Relaxed structures from a DFT study of these cases:
- Br in place of one Mo atom 1.2 Å below the Si-terminated hexagonal MoSi2(10-11) surface
- Br in place of one Mo atom 1.7 Å below the Si-terminated hexagonal MoSi2(10-11) surface
- Br in place of one Mo atom 4.6 Å below the Si-terminated hexagonal MoSi2(10-11) surface

They can include metastable forms, forms that only their symmetry keeps from distorting, and reference structures, such as a clean host or a free molecule. Many lattices were held, and may come from another functional. Learned potentials proposed many of the starting structures, and made any amorphous part.

A slab (1 Br, 17 Mo and 40 Si atoms), relaxed in rev-vdW-DF2 with the first 18 atoms held:
58
Lattice="8.0505 0 0 -2.6412 8.8361 0 0 0 23.8" pbc="T T F"
Si 4.406 2.539 5.5
Si 6.859 3.272 5.518
Si 3.085 6.957 5.5
Si 5.538 7.69 5.518
Si 1.932 0.578 6.096
Si 0.611 4.996 6.096
Mo 4.406 0.114 6.648
Si 6.879 0.835 6.639
Mo 3.085 4.532 6.648
Si 5.559 5.253 6.639
Mo 0.622 2.592 7.217
Mo -0.699 7.01 7.217
Si 3.085 2.107 7.795
Mo 5.548 2.862 7.786
Si 1.764 6.525 7.795
Mo 4.228 7.28 7.786
Si 0.632 0.189 8.338
Si -0.689 4.607 8.338
Si 5.501 0.473 8.894
Si 1.749 4.175 8.866
Si 4.183 4.9 8.891
Si 0.43 8.588 8.865
Si 7.312 2.175 9.501
Si 5.985 6.604 9.506
Si 2.891 6.858 10.046
Mo 1.737 1.72 10.086
Si 4.206 2.439 10.053
Mo 0.403 6.135 10.061
Mo 5.976 4.213 10.609
Mo 4.674 8.63 10.609
Mo 4.188 0.038 11.161
Si 0.38 3.703 11.196
Mo 2.859 4.46 11.176
Si -0.914 8.126 11.215
Si 5.98 1.772 11.726
Si 4.648 6.21 11.778
Si -0.975 5.777 12.316
Si 0.383 1.309 12.429
Si 2.833 2.117 12.415
Si 1.486 6.517 12.372
Si 4.617 3.824 12.996
Si 3.259 8.208 12.977
Mo 7.055 3.297 13.391
Si 1.47 4.046 13.441
Mo -2.284 7.781 13.39
Si 0.113 8.521 13.54
Mo 4.598 1.366 14.029
Mo 3.319 5.795 14.065
Mo 0.11 6.039 14.522
Si 7.07 0.947 14.564
Si 5.756 5.175 14.848
Si 3.032 3.248 15.114
Si 1.87 7.803 15.17
Si 0.419 3.716 15.718
Si 4.44 7.537 15.714
Si 6.02 2.891 15.805
Si -1.303 7.442 15.933
Br 1.825 0.365 17.315

A slab (1 Br, 17 Mo and 40 Si atoms), relaxed in rev-vdW-DF2 with the first 18 atoms held:
58
Lattice="8.0505 0 0 -2.6412 8.8361 0 0 0 23.8" pbc="T T F"
Si 4.406 2.539 5.5
Si 6.859 3.272 5.518
Si 3.085 6.957 5.5
Si 5.538 7.69 5.518
Si 1.932 0.578 6.096
Si 0.611 4.996 6.096
Mo 4.406 0.114 6.648
Si 6.879 0.835 6.639
Mo 3.085 4.532 6.648
Si 5.559 5.253 6.639
Mo 0.622 2.592 7.217
Mo -0.699 7.01 7.217
Si 3.085 2.107 7.795
Mo 5.548 2.862 7.786
Si 1.764 6.525 7.795
Mo 4.228 7.28 7.786
Si 0.632 0.189 8.338
Si -0.689 4.607 8.338
Si 5.503 0.473 8.894
Si 1.744 4.174 8.867
Si 4.178 4.896 8.893
Si 0.429 8.589 8.865
Si 7.314 2.18 9.505
Si 5.986 6.605 9.504
Si 2.887 6.861 10.039
Mo 1.731 1.719 10.09
Si 4.204 2.437 10.053
Mo 0.399 6.134 10.06
Mo 5.974 4.214 10.62
Mo 4.678 8.631 10.612
Mo 4.191 0.036 11.157
Si 0.381 3.707 11.208
Mo 2.845 4.455 11.172
Si -0.909 8.129 11.217
Si 5.984 1.771 11.734
Si 4.64 6.218 11.761
Si -0.966 5.78 12.319
Si 0.384 1.314 12.436
Si 2.818 2.126 12.424
Si 1.489 6.51 12.36
Si 4.659 3.852 12.91
Si 3.274 8.208 12.967
Mo -0.982 3.302 13.433
Mo -2.273 7.769 13.4
Si 1.479 4.017 13.493
Si 0.124 8.522 13.54
Mo 4.623 1.378 14.002
Mo 3.294 5.802 14.024
Mo 0.142 6.029 14.522
Si 7.076 0.962 14.569
Si 5.707 5.335 14.833
Si 3.321 3.375 15.058
Si 1.907 7.824 15.135
Si 4.44 7.596 15.733
Si 5.73 2.958 15.768
Si -0.181 3.894 15.888
Si -1.291 7.465 15.925
Br 1.666 2.398 16.733

A slab (1 Br, 17 Mo and 40 Si atoms), relaxed in rev-vdW-DF2 with the first 18 atoms held:
58
Lattice="8.0505 0 0 -2.6412 8.8361 0 0 0 23.8" pbc="T T F"
Si 4.406 2.539 5.5
Si 6.859 3.272 5.518
Si 3.085 6.957 5.5
Si 5.538 7.69 5.518
Si 1.932 0.578 6.096
Si 0.611 4.996 6.096
Mo 4.406 0.114 6.648
Si 6.879 0.835 6.639
Mo 3.085 4.532 6.648
Si 5.559 5.253 6.639
Mo 0.622 2.592 7.217
Mo -0.699 7.01 7.217
Si 3.085 2.107 7.795
Mo 5.548 2.862 7.786
Si 1.764 6.525 7.795
Mo 4.228 7.28 7.786
Si 0.632 0.189 8.338
Si -0.689 4.607 8.338
Si 5.498 0.475 8.883
Si 1.748 4.172 8.871
Si 4.179 4.907 8.891
Si 0.425 8.588 8.877
Si 7.311 2.182 9.495
Si 5.988 6.606 9.515
Si 4.199 2.444 10.039
Si 2.887 6.855 10.05
Mo 1.727 1.71 10.079
Mo 0.417 6.144 10.084
Mo 5.979 4.213 10.586
Mo 4.656 8.633 10.64
Mo 4.197 0.031 11.17
Si 0.382 3.703 11.216
Mo 2.843 4.487 11.183
Si -0.918 8.117 11.247
Si 5.949 1.797 11.698
Si 4.649 6.198 11.755
Si 0.331 1.353 12.339
Si -0.96 5.765 12.319
Si 2.771 2.095 12.362
Si 1.595 6.403 12.45
Si 3.309 8.225 12.98
Si 4.477 3.899 13.092
Mo 6.995 3.329 13.387
Si 1.49 4.084 13.531
Mo -2.293 7.706 13.452
Si 0.261 8.407 13.531
Mo 4.597 1.44 13.937
Mo 1.39 1.632 14.566
Mo 0.136 6 14.552
Si 6.957 1.052 14.665
Si 5.757 5.457 14.695
Si 3.23 3.235 15.194
Si 0.073 3.604 15.732
Si 5.695 3.317 15.816
Si -0.88 8.011 15.793
Si 3.957 0.053 15.882
Br 2.263 6.461 16.087
Si 4.957 8.227 16.123

A slab (1 Br, 17 Mo and 40 Si atoms), relaxed in rev-vdW-DF2 with the first 18 atoms held:
58
Lattice="8.0505 0 0 -2.6412 8.8361 0 0 0 23.8" pbc="T T F"
Si 4.406 2.539 5.5
Si 6.859 3.272 5.518
Si 3.085 6.957 5.5
Si 5.538 7.69 5.518
Si 1.932 0.578 6.096
Si 0.611 4.996 6.096
Mo 4.406 0.114 6.648
Si 6.879 0.835 6.639
Mo 3.085 4.532 6.648
Si 5.559 5.253 6.639
Mo 0.622 2.592 7.217
Mo -0.699 7.01 7.217
Si 3.085 2.107 7.795
Mo 5.548 2.862 7.786
Si 1.764 6.525 7.795
Mo 4.228 7.28 7.786
Si 0.632 0.189 8.338
Si -0.689 4.607 8.338
Si 5.5 0.48 8.886
Si 1.746 4.166 8.888
Si 4.173 4.905 8.9
Si 0.427 8.586 8.873
Si 7.317 2.19 9.497
Si 5.98 6.595 9.511
Si 4.204 2.423 10.048
Mo 1.74 1.728 10.086
Mo 0.405 6.132 10.071
Si 2.872 6.862 10.056
Mo 5.966 4.198 10.598
Mo 4.663 8.628 10.599
Mo 4.178 0.037 11.182
Si 0.397 3.719 11.236
Mo 2.851 4.501 11.246
Si -0.91 8.118 11.21
Si 5.965 1.766 11.696
Si 4.642 6.207 11.757
Si 0.331 1.352 12.306
Si -0.972 5.772 12.316
Si 2.768 2.145 12.446
Si 1.569 6.41 12.468
Si 4.598 3.806 12.969
Si 3.278 8.195 13.015
Mo 7.022 3.309 13.341
Mo -2.295 7.741 13.386
Si 0.143 8.461 13.502
Si 1.453 4.089 13.642
Mo 4.609 1.351 14.029
Mo 0.066 6.048 14.546
Mo 1.349 1.677 14.574
Si 7.038 0.957 14.68
Si 5.672 5.486 14.768
Si 2.01 7.633 15.081
Si 5.653 3.188 15.653
Si 0.056 3.656 15.711
Si 4.516 7.596 15.804
Si -1.176 8.024 15.77
Si 3.269 1.49 16.075
Br 3.671 1.41 18.275

A slab (1 Br, 17 Mo and 40 Si atoms), relaxed in rev-vdW-DF2 with the first 18 atoms held:
58
Lattice="8.0505 0 0 -2.6412 8.8361 0 0 0 23.8" pbc="T T F"
Si 4.406 2.539 5.5
Si 6.859 3.272 5.518
Si 3.085 6.957 5.5
Si 5.538 7.69 5.518
Si 1.932 0.578 6.096
Si 0.611 4.996 6.096
Mo 4.406 0.114 6.648
Si 6.879 0.835 6.639
Mo 3.085 4.532 6.648
Si 5.559 5.253 6.639
Mo 0.622 2.592 7.217
Mo -0.699 7.01 7.217
Si 3.085 2.107 7.795
Mo 5.548 2.862 7.786
Si 1.764 6.525 7.795
Mo 4.228 7.28 7.786
Si 0.632 0.189 8.338
Si -0.689 4.607 8.338
Si 5.497 0.473 8.902
Si 1.744 4.175 8.876
Si 4.181 4.891 8.895
Si 0.427 8.591 8.871
Si 7.301 2.172 9.486
Si 5.988 6.618 9.514
Si 2.892 6.87 10.043
Mo 1.727 1.718 10.077
Si 4.223 2.418 10.056
Mo 0.402 6.132 10.057
Mo 4.67 8.637 10.635
Mo 5.963 4.206 10.652
Mo 4.201 0.033 11.171
Si 0.359 3.686 11.175
Mo 2.839 4.462 11.185
Si -0.894 8.126 11.234
Si 4.665 6.179 11.746
Si 5.972 1.837 11.859
Si 0.384 1.385 12.357
Si 2.827 2.101 12.381
Si -0.961 5.741 12.353
Si 1.507 6.483 12.365
Si 4.708 3.78 12.929
Si 3.29 8.205 12.977
Mo -2.28 7.754 13.367
Si 1.395 4.001 13.497
Si 0.19 8.493 13.57
Mo 4.639 1.349 13.98
Mo 3.419 5.766 13.994
Mo 0.196 6.055 14.535
Si 7.053 0.996 14.603
Mo 1.432 1.608 14.574
Si 5.8 5.57 14.844
Si 3.425 3.293 15.121
Si 1.957 7.678 15.216
Si 4.49 7.552 15.699
Si -1.178 7.92 15.786
Si 1.494 4.37 15.931
Si 5.561 0.538 16.547
Br 0.461 2.421 17.011

A slab (1 Br, 17 Mo and 40 Si atoms), relaxed in rev-vdW-DF2 with the first 18 atoms held:
58
Lattice="8.0505 0 0 -2.6412 8.8361 0 0 0 23.8" pbc="T T F"
Si 4.406 2.539 5.5
Si 6.859 3.272 5.518
Si 3.085 6.957 5.5
Si 5.538 7.69 5.518
Si 1.932 0.578 6.096
Si 0.611 4.996 6.096
Mo 4.406 0.114 6.648
Si 6.879 0.835 6.639
Mo 3.085 4.532 6.648
Si 5.559 5.253 6.639
Mo 0.622 2.592 7.217
Mo -0.699 7.01 7.217
Si 3.085 2.107 7.795
Mo 5.548 2.862 7.786
Si 1.764 6.525 7.795
Mo 4.228 7.28 7.786
Si 0.632 0.189 8.338
Si -0.689 4.607 8.338
Si 5.499 0.475 8.897
Si 1.742 4.174 8.878
Si 4.181 4.886 8.893
Si 0.431 8.59 8.868
Si 7.304 2.174 9.486
Si 5.986 6.613 9.51
Si 2.894 6.863 10.04
Mo 1.729 1.715 10.086
Si 4.223 2.424 10.051
Mo 0.402 6.136 10.063
Mo 4.665 8.632 10.616
Mo 5.962 4.217 10.656
Mo 4.205 0.03 11.162
Si 0.351 3.68 11.206
Mo 2.849 4.457 11.177
Si -0.914 8.133 11.208
Si 5.991 1.842 11.839
Si 4.66 6.183 11.755
Si 0.359 1.383 12.373
Si 2.813 2.104 12.371
Si -0.954 5.737 12.356
Si 1.521 6.5 12.363
Si 4.716 3.77 12.938
Si 3.317 8.252 12.975
Si 1.472 4.059 13.422
Mo -2.276 7.77 13.381
Si 0.199 8.434 13.475
Mo 4.568 1.335 13.934
Mo 3.403 5.771 14.006
Mo 1.5 1.646 14.625
Mo 0.157 6.037 14.562
Si 7.033 1.083 14.707
Si 5.752 5.641 14.865
Si 3.439 3.347 15.201
Si 2.015 7.73 15.192
Si 0.641 3.744 15.605
Si 4.478 7.628 15.748
Si -1.192 7.94 15.764
Si 3.453 0.829 16.234
Br 4.081 3.582 17.478

A slab (1 Br, 17 Mo and 40 Si atoms), relaxed in rev-vdW-DF2 with the first 18 atoms held:
58
Lattice="8.0505 0 0 -2.6412 8.8361 0 0 0 23.8" pbc="T T F"
Si 4.406 2.539 5.5
Si 6.859 3.272 5.518
Si 3.085 6.957 5.5
Si 5.538 7.69 5.518
Si 1.932 0.578 6.096
Si 0.611 4.996 6.096
Mo 4.406 0.114 6.648
Si 6.879 0.835 6.639
Mo 3.085 4.532 6.648
Si 5.559 5.253 6.639
Mo 0.622 2.592 7.217
Mo -0.699 7.01 7.217
Si 3.085 2.107 7.795
Mo 5.548 2.862 7.786
Si 1.764 6.525 7.795
Mo 4.228 7.28 7.786
Si 0.632 0.189 8.338
Si -0.689 4.607 8.338
Si 5.496 0.473 8.901
Si 1.743 4.176 8.874
Si 4.18 4.891 8.895
Si 0.427 8.592 8.869
Si 7.298 2.175 9.492
Si 5.981 6.615 9.521
Si 2.891 6.867 10.049
Mo 1.726 1.721 10.075
Si 4.222 2.42 10.055
Mo 0.398 6.13 10.055
Mo 4.664 8.637 10.631
Mo 5.959 4.204 10.659
Mo 4.195 0.023 11.16
Si 0.354 3.696 11.189
Mo 2.837 4.462 11.175
Si -0.903 8.121 11.232
Si 4.652 6.171 11.768
Si 5.954 1.834 11.857
Si 0.371 1.375 12.342
Si 2.817 2.095 12.373
Si -0.971 5.735 12.364
Si 1.496 6.503 12.375
Si 4.711 3.765 12.977
Si 3.295 8.225 13.005
Si 1.524 4.06 13.444
Mo -2.283 7.759 13.362
Si 0.181 8.467 13.559
Mo 4.606 1.331 13.951
Mo 3.403 5.775 14.003
Mo 1.434 1.65 14.54
Mo 0.141 6.02 14.556
Si 7.046 1.112 14.676
Si 5.752 5.642 14.899
Si 3.402 3.243 15.236
Si 1.943 7.675 15.218
Si 0.597 3.73 15.577
Si 4.475 7.608 15.717
Si -1.184 8 15.797
Si 5.539 0.588 16.545
Br 3.817 3.728 17.458

A slab (1 Br, 17 Mo and 40 Si atoms), relaxed in rev-vdW-DF2 with the first 18 atoms held:
58
Lattice="8.0505 0 0 -2.6412 8.8361 0 0 0 23.8" pbc="T T F"
Si 4.406 2.539 5.5
Si 6.859 3.272 5.518
Si 3.085 6.957 5.5
Si 5.538 7.69 5.518
Si 1.932 0.578 6.096
Si 0.611 4.996 6.096
Mo 4.406 0.114 6.648
Si 6.879 0.835 6.639
Mo 3.085 4.532 6.648
Si 5.559 5.253 6.639
Mo 0.622 2.592 7.217
Mo -0.699 7.01 7.217
Si 3.085 2.107 7.795
Mo 5.548 2.862 7.786
Si 1.764 6.525 7.795
Mo 4.228 7.28 7.786
Si 0.632 0.189 8.338
Si -0.689 4.607 8.338
Si 5.503 0.438 8.896
Si 4.154 4.93 8.9
Si 0.427 8.597 8.864
Si 1.76 4.129 9.016
Si 7.299 2.189 9.523
Si 6.009 6.61 9.48
Si 4.22 2.338 9.96
Si 2.872 6.802 10.04
Mo 1.728 1.732 10.082
Mo 0.373 6.097 10.127
Mo 5.878 4.193 10.648
Mo 4.669 8.654 10.633
Mo 4.166 0.012 11.156
Si 0.34 3.742 11.228
Si -0.921 8.098 11.257
Si 4.748 6.352 11.726
Si 5.94 1.833 11.784
Br 3.507 4.165 12.049
Si 0.323 1.392 12.402
Si -0.94 5.659 12.412
Si 1.474 6.486 12.406
Si 2.75 1.839 12.482
Si 3.33 8.255 12.968
Mo -2.263 7.749 13.43
Mo 7.054 3.278 13.501
Si 0.238 8.364 13.583
Mo 4.672 1.287 13.995
Mo 3.383 5.87 14.017
Si 1.776 4 14.616
Mo 0.209 6.04 14.636
Mo 1.458 1.55 14.663
Si 5.883 5.509 14.692
Si 4.518 3.656 14.763
Si 7.089 0.918 14.882
Si 2.001 7.778 15.298
Si 4.495 7.499 15.803
Si -1.159 7.875 15.823
Si -0.096 3.376 15.939
Si 3.581 0.943 16.299
Si 5.634 2.422 16.354

A slab (1 Br, 17 Mo and 40 Si atoms), relaxed in rev-vdW-DF2 with the first 18 atoms held:
58
Lattice="8.0505 0 0 -2.6412 8.8361 0 0 0 23.8" pbc="T T F"
Si 4.406 2.539 5.5
Si 6.859 3.272 5.518
Si 3.085 6.957 5.5
Si 5.538 7.69 5.518
Si 1.932 0.578 6.096
Si 0.611 4.996 6.096
Mo 4.406 0.114 6.648
Si 6.879 0.835 6.639
Mo 3.085 4.532 6.648
Si 5.559 5.253 6.639
Mo 0.622 2.592 7.217
Mo -0.699 7.01 7.217
Si 3.085 2.107 7.795
Mo 5.548 2.862 7.786
Si 1.764 6.525 7.795
Mo 4.228 7.28 7.786
Si 0.632 0.189 8.338
Si -0.689 4.607 8.338
Si 5.48 0.464 8.905
Si 4.163 4.914 8.934
Si 0.426 8.603 8.856
Si 1.746 4.139 8.979
Si 7.282 2.154 9.483
Si 5.997 6.611 9.494
Mo 1.72 1.725 10.038
Si 4.195 2.455 10.028
Si 2.876 6.808 10.043
Mo 0.376 6.149 10.088
Mo 5.955 4.197 10.65
Mo 4.654 8.633 10.633
Si 0.302 3.729 11.124
Mo 4.167 0.052 11.159
Si -0.94 8.1 11.241
Si 5.973 1.822 11.762
Si 4.676 6.18 11.77
Br 2.508 4.23 12.127
Si 0.368 1.392 12.347
Si 2.786 1.863 12.4
Si -0.92 5.716 12.392
Si 1.397 6.648 12.427
Si 3.296 8.216 12.928
Si 4.868 3.896 13.039
Mo -2.322 7.772 13.42
Mo -0.862 3.302 13.502
Si 0.187 8.483 13.594
Mo 4.663 1.407 13.988
Mo 3.357 5.808 13.983
Mo 1.479 1.555 14.6
Mo 0.155 6.214 14.6
Si 7.041 0.823 14.705
Si 5.829 5.431 14.89
Si 1.144 4.069 14.982
Si 3.355 3.207 15.095
Si 2.047 7.842 15.199
Si 5.737 3.117 15.699
Si 4.477 7.416 15.827
Si -1.189 8.036 15.786
Si -0.142 2.524 16.307
